DFT results

Formula; Symmetry; Case; Method; Result
FeNiSe2; P-3m1; -; GGA-PBEsol; "density of states within about 0.2 eV of the Fermi level 1.053 states/eV per atom; mean Fermi velocity 2.602 10⁵ m/s; shear modulus (Hill average) 43.59 GPa; Young's modulus (Hill average) 119.1 GPa; elastic constant C11 218.6 GPa; elastic constant C12 123.5 GPa"
fluorite-type CoSi2; Fm-3m; (110) surface, 7.5 Å film; GGA-PBE; density of states within about 0.2 eV of the Fermi level 0.641 states/eV per atom
TaMo3Se8; Cm; sheet, 2 layers; rVV10; density of states within about 0.2 eV of the Fermi level 0.413 states/eV per atom
PbBi(010) slab; P2_1/m; 17.9 Å film; GGA-PBEsol; density of states within about 0.2 eV of the Fermi level 0.501 states/eV per atom